Calculated properties

* the gas-phase silylation SiBr4 + Si2H6 → SiH3SiBr3 + SiH3Br: ωB97M-V//ωB97X-D3(BJ) κ$_{Eckart}$ (highest TS, 100 °C) 1, κ$_{Eckart}$ (highest TS, 200 °C) 1, κ$_{Eckart}$ (highest TS, 300 °C) 1, κ$_{Eckart}$ (highest TS, 400 °C) 1
* reaction of AlH(CH$_3$)$_2$ with HCl to form AlH(CH$_3$)Cl and CH$_4$ in the gas phase: ωB97M-V//ωB97X-D3(BJ) κ$_{Eckart}$ (highest TS, 100 °C) 1.2, κ$_{Eckart}$ (highest TS, 200 °C) 1.1, κ$_{Eckart}$ (highest TS, 300 °C) 1.1, κ$_{Eckart}$ (highest TS, 400 °C) 1.1